First-principles data

With GGA-PBE, we obtain for a (10-12)-oriented surface of thorium gold silicide (ThAuSi) (space group P-6m2) a surface energy γ of 1.4 J m-2.

With r²SCAN, we obtain for YbPt2Si2 (space group I4/mmm) a magnetic moment per atom of 0.0 Bohr magnetons per atom.

With r²SCAN, we obtain for potassium lithium oxide (KLiO) (space group P4/nmm) a magnetic moment per atom of 0.0 Bohr magnetons per atom.

Calculations on scandium rhodium silicide (Sc2Rh3Si5) (space group C2/c) with r²SCAN yield a density of 5.82 g/cm³, a ΔE vs. competing phases of 12 meV per atom, a cohesive energy per atom of 5.69 eV/atom and an electronic density of states at the Fermi level N(EF) of 0.34 per eV per atom.

With r²SCAN, we obtain for ZrO2: monoclinic ZrO2 with 1 Nb added, and 1 O and 1 Zr removed, in charge state +1, structure 46653a an E_rel (start = 0) of -0.58 eV.

Calculations on the TiN(001) surface with an additional 1 Al and 2 H (configuration 533273) with PBEsol yield an E_rel (start = 0) of -6.24 eV.

With HSE, we obtain for Be7Te5Se2 (space group C2) a magnetic moment per atom of 0.0 Bohr magnetons per atom.

With r2SCAN+rVV10, we obtain for yttrium aluminum sulfide (YAlS3) (space group Pnma) a magnetic moment per atom of 0.0 Bohr magnetons per atom.